First-principles data

1. wurtzite gallium nitride, Cd_Ga–Li_i, charge +1, spin 1/2, about Cs symmetry, nucleus: Ga with 4 N at 1.94 to 1.95 Å, 1.95 Å from the atom with the most spin: PBEsol on HSE06 geometries ⁶⁹Ga quadrupole coupling constant 6.09 MHz, Voronoi spin population of the atom 0.000 electrons